bare Ru(0001), Ge atom (in GeH; bonded to H, and to 3 Ru of the surface) of reacted GeH4 (split into GeH (on Ru) and 3 × H (on Ru)), coverage 0.99 per nm² by r2SCAN+rVV10 (remark: other products may be lower) => germanium–hydrogen bond length 1.53 Å, d(Ge–Ru_surf) 2.43 Å, vertical distance above the highest heavy atom of the adsorbate-free surface 1.9 Å
Si0.5Ge0.5(100)-(2×1), with one H on each dimer atom, surface Ge atom (bonded to H and 2 Ge, and to Br of the adsorbate; level with the adsorbate-free surface's top heavy atom) beside reacted Br2 (split into Br (on Ge) and Br (on Si)), coverage 0.82 per nm² by r2SCAN+rVV10 (remark: one random arrangement of the alloy; other products may be lower) => germanium–hydrogen bond length 1.53 Å, d_Ge-Ge 2.42 Å, Ge–Br bond length to the adsorbate 2.34 Å
α-cristobalite SiO₂(101) surface with 4.9 single silanol groups per nm², Ge atom (bonded to 2 H, and to O of the surface) of intact adsorbed GeH2, surface coverage 0.61 nm⁻² by r2SCAN+rVV10 (remark: at best metastable, as a reacted form is lower) => germanium–hydrogen bond length 1.56 Å, d(Ge–O_surf) 2.15 Å, vertical distance above the highest heavy atom of the adsorbate-free surface 1.1 Å
bare Ge(100) p(2×2) surface with tilted dimers, surface Ge atom (bonded to H and 3 Ge; 0.5 Å below the adsorbate-free surface's top heavy atom) beside reacted AsH3 (split into AsH2 (on Ge) and H (on Ge)), surface coverage 0.78 nm⁻² by r2SCAN+rVV10 (remark: other products may be lower) => germanium–hydrogen bond length 1.54 Å, smallest bond length d(Ge–Ge) 2.45 Å, upper end of the Ge–Ge bond-length range 2.50 Å